r2SCAN+rVV10 run on beta-rhenium tetrachloride, (011) surface plane, terminated by Cl over Cl, Cl and Cl finished: mean of the two principal surface stresses (tension positive) = 0.0 N/m
r²SCAN run on Sc-Ag-Zn compound Sc3AgZn2 (space group P4/mmm, No. 123), (101) surface plane, terminated by ScZn over ScAg finished: mean of the two principal surface stresses (tension positive) = 1.4 N/m
r2SCAN+rVV10 run on In2Sn2S3 (indium tin sulfide) (space group C2/c, No. 15), (221) surface plane, terminated by S over S and In4Sn4S2 finished: mean of the two principal surface stresses (tension positive) = -0.1 N/m
r²SCAN run on copper selenophosphate (Cu3PSe4) (space group I-42m, No. 121), (001) surface plane, terminated by half a layer of Cu over 2 Se finished: mean of the two principal surface stresses (tension positive) = 0.1 N/m